MgO [Fm-3m], interstitial O, net spin 1 μB at charge -1 and 0 μB at charge -2 by r2SCAN + one-dimensional multiphonon theory with HSE06 coupling (remark: one charge is never the lowest (negative U); the carrier changes its orbital on the way; one vibration describes it poorly; from an extrapolated curve; other routes probably dominate; such values missed their lab check badly, and real capture can be far faster) => direct multiphonon hole capture cross-section at room temperature, charge state -2 1.7e-21 cm²
hafnon (HfSiO4), Zn-for-Hf substitution, total magnetization (μB): 0 for q = 0, 1 for q = -1, metastable minimum for q = -1 by HSE06 + one-dimensional multiphonon theory (remark: a lower electronic state was found; one charge is never the lowest (negative U); one vibration describes it poorly; other routes probably dominate; such values missed their lab check badly, and real capture can be far faster) => direct multiphonon hole capture cross-section at room temperature, charge state -1 2.9e-19 cm², direct multiphonon hole capture cross-section at 450 K, charge state -1 3.4e-17 cm², C_p (300 K, direct multiphonon capture, defect charge q = -1 before capture) 1.8e-12 cm³/s, activation energy of the hole capture cross section near 300 K for charge state -1 0.37 eV
anatase TiO2, vacant Ti site, total magnetization (μB): 2 for q = 0, 1 for q = -1, metastable minimum for q = -1 by HSE06 + one-dimensional multiphonon theory (remark: one charge is never the lowest (negative U); from an extrapolated curve; such values missed their lab check badly, and real capture can be far faster) => direct multiphonon-emission cross section for conduction-band electron capture at room temperature, q = 0 5.2e-16 cm², direct multiphonon-emission cross section for conduction-band electron capture at 150 K, q = 0 6.6e-16 cm², direct multiphonon-emission cross section for conduction-band electron capture at 450 K, q = 0 4.3e-16 cm², nonradiative electron capture coefficient at room temperature, direct multiphonon emission, for a center initially in charge state 0 6.6e-09 cm³/s, thermal activation energy of σ_n near 300 K, electron capture at q = 0 -0.01 eV
ordered Hf0.5Zr0.5O2 [#7], N-for-O substitution, O site, 2 Hf + 2 Zr neighbours at a mean 2.19 Å, net moment 1 μB at charge +4 and 0 μB at charge +3 by HSE06 + one-dimensional multiphonon theory (remark: it has rearranged away from the named sites; one charge is never the lowest (negative U); the host also self-traps holes; the repulsion is overstated; such values missed their lab check badly, and real capture can be far faster) => direct multiphonon hole capture cross-section at room temperature, charge state +3 3.7e-19 cm², direct multiphonon hole capture cross-section at 150 K, charge state +3 1.5e-20 cm², direct multiphonon hole capture cross-section at 450 K, charge state +3 1.6e-18 cm², C_p (300 K, direct multiphonon capture, defect charge q = +3 before capture) 2.7e-12 cm³/s, activation energy of the hole capture cross section near 300 K for charge state +3 0.10 eV